Simulation summary

r2SCAN+D3(BJ) predicts that Ca₂TeCl₂ (P-3m1, #164) has a formation energy from the elements of -2.42 eV per atom.